Mg-doped CuAlO₂ (10^19.85 cm⁻³) grown at 1080 °C with an anion share of 0.85 and a Cu share of 1 by r2SCAN => log10 of the free hole concentration p in cm⁻³ 19.28, acceptor ionisation energy 0.541 eV, log₁₀ of the concentration of compensating charges in cm⁻³ 14.15, supersaturation of the dopant -0.779 eV